Computed values

cubic Ta₂Cd₂O₇ (Fd3̄m)
functional: DD-r²SCANH with spin-orbit coupling
calculated band gap: 4.25 eV
lab value: band gap 3.35 eV

GaAl4N5 (I-4)
functional: HSE
calculated band gap: 4.59 eV